Calculated properties

At the DFT (r2SCAN) level, W on La's site in cubic La2O3 (space group Ia-3) (on the 24d site with 6 O neighbours at a mean 2.45 Å) (remark: may be far off, from a poor partition) shows a Bader charge on W for defect charge state q = +3 of 3.10 e, a Bader charge on W for defect charge state q = +2 of 2.74 e, a Bader charge on W for defect charge state q = +1 of 2.13 e, a Bader charge on W for defect charge state q = 0 of 1.75 e and a Bader charge on W for defect charge state q = -1 of 1.36 e. At the r2SCAN+rVV10 level, W on Zn's site in MgZnSe2 (space group P-4m2) (an ordered alloy) (remark: this charge state isn't settled) shows a Bader charge on W for defect charge state q = +1 of 1.19 e. According to DFT (r2SCAN), W on Al's site in InAlP2 (space group P-4m2) (remark: this charge state isn't settled) has a Bader charge on W for defect charge state q = 0 of 1.03 e. According to r2SCAN+rVV10, a W atom occupying a Sb lattice site in stibnite (antimony trisulfide) (Wyckoff 4c, CN = 5 (S), d_avg = 2.70 Å) has a Bader charge on W for defect charge state q = +3 of 1.92 e, a Bader charge on W for defect charge state q = +2 of 1.83 e, a Bader charge on W for defect charge state q = +1 of 1.69 e, a Bader charge on W for defect charge state q = 0 of 1.52 e and a Bader charge on W for defect charge state q = -2 of 1.50 e. According to DFT (r2SCAN), a W atom occupying a Hf lattice site in HfSiO₄ (hafnium silicate) (space group I4₁/amd, tetragonal) (remark: this charge state isn't settled) has a Bader charge on W for defect charge state q = -4 of 0.71 e. According to DFT (r2SCAN), a W atom occupying a La lattice site in rhombohedral lanthanum aluminate (space group R3̄c, rhombohedral) (remark: this charge state isn't settled) has a Bader charge on W for defect charge state q = -1 of 1.52 e and a Bader charge on W for defect charge state q = -2 of 1.08 e.